Computed values

## MnMgS₂ (Pm), neutral V_S (next to 3 Mg and 2 Mn), 32 atoms/cell
DFT-PBE results
net μ_spin per cell: 0.001 μ_B
maximum spin magnetic moment on a single atom: 4.174 μ_B